{"compound": "BaFeRhAs₂", "space_group": "I4̄m2", "system": "(100) surface plane, t_film = 7.9 Å", "method": "r2SCAN+rVV10", "work function [eV]": 3.66}
{"compound": "EuRh₂Ge₂", "space_group": "I4/mmm", "system": "(100) surface plane, t_film = 6.2 Å", "method": "HSEsol", "work function [eV]": 4.10}
{"compound": "BaCuSn", "space_group": "P4/nmm", "system": "(100) surface plane, t_film = 7.0 Å", "method": "r2SCAN meta-GGA", "work function [eV]": 2.74}
{"compound": "ScMo₅", "space_group": "C2/m", "system": "(100) surface plane, t_film = 4.8 Å", "method": "DFT (PBEsol)", "work function [eV]": 4.15}